HISS run on substitutional H on an O site in amorphous indium zinc oxide (In/Zn = 1/3) (remark: a learned potential made the glass; not checked against measurements; in r2SCAN it would probably ionise first at some sites) finished: std. dev. over sites of the lowest single-hop barrier, H from metal to hydroxyl, charge +1 = 0.30 eV
r2SCAN run on Σ19 (116)[1-10] symmetric tilt grain boundary in CsCl-type RhAl (remark: not checked against measurements) finished: GB energy = 1.341 J/m2, interface excess volume per area = 0.39 angstrom
ωB97M-V/C-PCM//B3LYP-D4 run on the aqueous cleavage of the Ge-H bond of GeH(GeH3)2-H (a cluster model of germanium) by HF2⁻, 3 further explicit waters, etchant at 1 mol/L, direct path with no adduct (remark: this method missed its lab check) finished: ΔG_RC relative to isolated reactants (T = 25 °C) = 43.3 kJ/mol, activation free energy ΔG‡ for Ge–H scission with Ge–F bond formation and H transfer at 25 °C (referenced to infinitely separated reactants) = 140.2 kJ/mol, ΔG_PC relative to isolated reactants (T = 25 °C) = 21.9 kJ/mol
r2SCAN run on Cu [Fm-3m], Ag-O pair (Ag on Cu's site and interstitial O), 108-site supercell finished: Ag–O distance in the lowest-energy configuration found = 3.01 angstrom
r2SCAN run on W [Im-3m], Na migration by the vacancy mechanism, on W's site, paired with a vacancy of W (remark: not checked against measurements) finished: E_m (3D) = 1.85 eV, highest saddle-point energy for solute jumps, relative to the most stable solute–vacancy pair = 0.43 eV, binding energy of the solute–vacancy pair (positive values mean binding) = 0.31 eV
r2SCAN+rVV10 run on SiC (4H polytype, (0001) surface, one OH bound to each top Si), reaction OH* + aniline → NHPh* + H2O, 0.98 nm² surface unit cell (remark: an unconfirmed saddle; on the hexagonally stacked one of this polytype's two terraces) finished: H–O separation at the saddle point for the bond that forms = 1.07 angstrom, Si–N separation at the saddle point for the bond that forms = 1.83 angstrom, d_TS(N–H) of the bond cleaved in the reaction = 1.39 angstrom, d_TS(Si–O) of the bond cleaved in the reaction = 2.80 angstrom, lower bound on ν_imag of the transition state = 101 cm^-1
r2SCAN+rVV10//rev-vdW-DF2 run on Ta(CH3)2Cl2(ads) → Ta(CH3)2Cl(ads) + Cl(ads) on ε-TaN(10-11) (N termination) (remark: this method puts whole depositions too far uphill) finished: reaction energy relative to isolated adsorbed species, without coadsorbate interactions = -0.81 eV
RPBE//rev-vdW-DF2 run on reaction hfac* → CF3CCHC(CF3)O* + O* on Al-terminated θ-CuAl2(001), hfac: hexafluoroacetylacetonate (remark: not checked against measurements; the surface itself rearranges) finished: reaction energy relative to isolated adsorbed species, without coadsorbate interactions = -1.35 eV
harmonic transition-state theory on rev-vdW-DF2 run on reaction Ir(MeCp)(cod)* → Ir(cyclo[C(CH2)CHCHCHCH])(cod)* + H* on Ir(111) precovered with 0.6 (MeCp) per nm², 1.61 nm² cell, cod: 1,5-cyclooctadiene (remark: this method missed its lab check on clean surfaces' barriers; any barrier to entering the layer is left out; may be too fast, as any rise to the separated fragments isn't counted) finished: common logarithm of the reaction probability per surface collision from the gas phase at 300 °C, layer blocking not included = -1.0
a collision-limit estimate on ωB97M(2)//PBE0-D3(BJ) with Lindemann falloff run on gas-phase reaction RuOF2 → RuOF + F (remark: not checked against measurements; a ground state's spin is unsure) finished: log10 of an upper bound on the rate constant in s⁻¹ at 300 °C, in 100 Pa of N2 = -23.9
LAK on r2SCAN geometries run on amorphous oxide of In and Ga in the atomic ratio 3:1, O atom (bonded to 1 In and 2 Ga; 2.91 Å from the defect) at an O vacancy (charge +2; the missing O was bonded to 1 In and 2 Ga; nearest metals Ga at 2.1 Å, In at 2.3 Å, Ga at 2.8 Å, In at 3.4 Å and Ga at 3.4 Å) (remark: such values missed their lab check; a learned potential made the glass; includes a lasting rearrangement of the glass; the sign means little, as η is near 1) finished: oxygen-17 quadrupolar coupling C_Q = -4.45 MHz
ωB97M-V//r2SCAN+rVV10 with a CCSD(T) cluster correction run on H-terminated Ge(100)-(2×1) with one H per dimer atom, reaction Ge-H* + BCl3 → Ge-BCl2* + HCl (ligand exchange on a hydrogen-ended surface), surface cell area 1.28 nm² (remark: not checked against measurements) finished: ΔE‡ (from the adsorbed state) = 1.49 eV, transition-state energy relative to the separated reactants = 1.26 eV, E_b,rev referenced to the adsorbed products = 1.05 eV, energetic span δE, max(E_j − E_i) with state j after state i, desorption included = 1.49 eV